At the r²SCAN level, LaNi2SnN (space group Cmcm) shows an interband part of Im ε(ω) at a photon energy of 3 eV of 9.2 and an interband part of Im ε(ω) at a photon energy of 5 eV of 7.1. According to r²SCAN, CsCl-type ScCo has an interband part of Im ε(ω) at a photon energy of 0.5 eV of 7.9, an interband part of Im ε(ω) at a photon energy of 0.75 eV of 20, an interband part of Im ε(ω) at a photon energy of 1 eV of 30, an interband part of Im ε(ω) at a photon energy of 1.25 eV of 27, an interband part of Im ε(ω) at a photon energy of 1.5 eV of 24 and an interband part of Im ε(ω) at a photon energy of 2 eV of 17. According to r²SCAN, V3Cr8Al (space group P3m1) has an interband part of Im ε(ω) at a photon energy of 0.5 eV of 86, an interband part of Im ε(ω) at a photon energy of 0.75 eV of 59, an interband part of Im ε(ω) at a photon energy of 1 eV of 56, an interband part of Im ε(ω) at a photon energy of 1.25 eV of 44, an interband part of Im ε(ω) at a photon energy of 1.5 eV of 44 and an interband part of Im ε(ω) at a photon energy of 2 eV of 39. At the r²SCAN level, Pt9In2Sb (space group P4/mmm) shows an interband part of Im ε(ω) at a photon energy of 0.5 eV of 18, an interband part of Im ε(ω) at a photon energy of 0.75 eV of 24, an interband part of Im ε(ω) at a photon energy of 1 eV of 29, an interband part of Im ε(ω) at a photon energy of 1.25 eV of 41, an interband part of Im ε(ω) at a photon energy of 1.5 eV of 41 and an interband part of Im ε(ω) at a photon energy of 2 eV of 44. According to r²SCAN, Ca2NiCuAs2 (space group P-6m2) has an interband part of Im ε(ω) at a photon energy of 3 eV of 8.9 and an interband part of Im ε(ω) at a photon energy of 5 eV of 6.3. At the r²SCAN level, Mg6RuTe2 (space group P-62m) shows an interband part of Im ε(ω) at a photon energy of 3 eV of 17 and an interband part of Im ε(ω) at a photon energy of 5 eV of 10. At the r²SCAN level, Nb6NiRu (space group Pm-3) shows an interband part of Im ε(ω) at a photon energy of 3 eV of 20 and an interband part of Im ε(ω) at a photon energy of 5 eV of 12. According to r²SCAN, ScMnSi (space group P4/nmm) has an interband part of Im ε(ω) at a photon energy of 0.5 eV of 26, an interband part of Im ε(ω) at a photon energy of 0.75 eV of 31, an interband part of Im ε(ω) at a photon energy of 1 eV of 29, an interband part of Im ε(ω) at a photon energy of 1.25 eV of 27, an interband part of Im ε(ω) at a photon energy of 1.5 eV of 23 and an interband part of Im ε(ω) at a photon energy of 2 eV of 17. At the r²SCAN level, BaMg2CoGa (space group P4/mmm) shows an interband part of Im ε(ω) at a photon energy of 3 eV of 13 and an interband part of Im ε(ω) at a photon energy of 5 eV of 5.7. According to r²SCAN, GdMgAg2 (space group Fm-3m) has an interband part of Im ε(ω) at a photon energy of 0.5 eV of 72, an interband part of Im ε(ω) at a photon energy of 0.75 eV of 34, an interband part of Im ε(ω) at a photon energy of 1 eV of 19, an interband part of Im ε(ω) at a photon energy of 1.25 eV of 15, an interband part of Im ε(ω) at a photon energy of 1.5 eV of 13 and an interband part of Im ε(ω) at a photon energy of 2 eV of 8.8. At the r²SCAN level, Hf6WBi2 (space group P-62m) shows an interband part of Im ε(ω) at a photon energy of 0.5 eV of 59, an interband part of Im ε(ω) at a photon energy of 0.75 eV of 40, an interband part of Im ε(ω) at a photon energy of 1 eV of 44, an interband part of Im ε(ω) at a photon energy of 1.25 eV of 31, an interband part of Im ε(ω) at a photon energy of 1.5 eV of 23 and an interband part of Im ε(ω) at a photon energy of 2 eV of 20. At the r²SCAN level, TaFe5 (space group F-43m) shows an interband part of Im ε(ω) at a photon energy of 3 eV of 18 and an interband part of Im ε(ω) at a photon energy of 5 eV of 9.3. At the r2SCAN+U level, LaCu3Ni4O12 (space group Im-3) shows an interband part of Im ε(ω) at a photon energy of 0.5 eV of 24, an interband part of Im ε(ω) at a photon energy of 0.75 eV of 15, an interband part of Im ε(ω) at a photon energy of 1 eV of 14, an interband part of Im ε(ω) at a photon energy of 1.25 eV of 11, an interband part of Im ε(ω) at a photon energy of 1.5 eV of 9.0 and an interband part of Im ε(ω) at a photon energy of 2 eV of 7.5. At the r²SCAN level, LaNi2SbP (space group P4/nmm) shows an interband part of Im ε(ω) at a photon energy of 0.5 eV of 41, an interband part of Im ε(ω) at a photon energy of 0.75 eV of 51, an interband part of Im ε(ω) at a photon energy of 1 eV of 31, an interband part of Im ε(ω) at a photon energy of 1.25 eV of 18, an interband part of Im ε(ω) at a photon energy of 1.5 eV of 18 and an interband part of Im ε(ω) at a photon energy of 2 eV of 16. According to r²SCAN, L12 TiAl3 has an interband part of Im ε(ω) at a photon energy of 3 eV of 18 and an interband part of Im ε(ω) at a photon energy of 5 eV of 16. At the r²SCAN level, ZrAgZn (space group P-6m2) shows an interband part of Im ε(ω) at a photon energy of 0.5 eV of 40, an interband part of Im ε(ω) at a photon energy of 0.75 eV of 44, an interband part of Im ε(ω) at a photon energy of 1 eV of 31, an interband part of Im ε(ω) at a photon energy of 1.25 eV of 34, an interband part of Im ε(ω) at a photon energy of 1.5 eV of 36 and an interband part of Im ε(ω) at a photon energy of 2 eV of 26. According to r²SCAN, Ba3In4Ge4 (space group Immm) has an interband part of Im ε(ω) at a photon energy of 3 eV of 17 and an interband part of Im ε(ω) at a photon energy of 5 eV of 5.1. According to r²SCAN, CaLa2Ir9 (space group R-3m) has an interband part of Im ε(ω) at a photon energy of 0.5 eV of 96, an interband part of Im ε(ω) at a photon energy of 0.75 eV of 59, an interband part of Im ε(ω) at a photon energy of 1 eV of 51, an interband part of Im ε(ω) at a photon energy of 1.25 eV of 38, an interband part of Im ε(ω) at a photon energy of 1.5 eV of 38 and an interband part of Im ε(ω) at a photon energy of 2 eV of 30. At the r²SCAN level, Mn6Ga2C (space group P4/mmm) shows an interband part of Im ε(ω) at a photon energy of 3 eV of 15 and an interband part of Im ε(ω) at a photon energy of 5 eV of 11. At the r²SCAN level, SrCaNi4Ge2 (space group P-6m2) shows an interband part of Im ε(ω) at a photon energy of 0.5 eV of 8.3, an interband part of Im ε(ω) at a photon energy of 0.75 eV of 5.1, an interband part of Im ε(ω) at a photon energy of 1 eV of 5.6, an interband part of Im ε(ω) at a photon energy of 1.25 eV of 10, an interband part of Im ε(ω) at a photon energy of 1.5 eV of 15 and an interband part of Im ε(ω) at a photon energy of 2 eV of 9.2. At the r²SCAN level, CaAu5Al (space group I-4m2) shows an interband part of Im ε(ω) at a photon energy of 3 eV of 8.3 and an interband part of Im ε(ω) at a photon energy of 5 eV of 5.4. At the r²SCAN level, Sr2MgAu2 (space group P4/mbm) shows an interband part of Im ε(ω) at a photon energy of 0.5 eV of 62, an interband part of Im ε(ω) at a photon energy of 0.75 eV of 38, an interband part of Im ε(ω) at a photon energy of 1 eV of 23, an interband part of Im ε(ω) at a photon energy of 1.25 eV of 20, an interband part of Im ε(ω) at a photon energy of 1.5 eV of 17 and an interband part of Im ε(ω) at a photon energy of 2 eV of 12. At the r²SCAN level, LaScW2C3 (space group Cm) shows an interband part of Im ε(ω) at a photon energy of 3 eV of 12 and an interband part of Im ε(ω) at a photon energy of 5 eV of 7.6. According to r²SCAN, HfReSi (space group P-62m) has an interband part of Im ε(ω) at a photon energy of 0.5 eV of 29, an interband part of Im ε(ω) at a photon energy of 0.75 eV of 11, an interband part of Im ε(ω) at a photon energy of 1 eV of 11, an interband part of Im ε(ω) at a photon energy of 1.25 eV of 11, an interband part of Im ε(ω) at a photon energy of 1.5 eV of 12 and an interband part of Im ε(ω) at a photon energy of 2 eV of 17.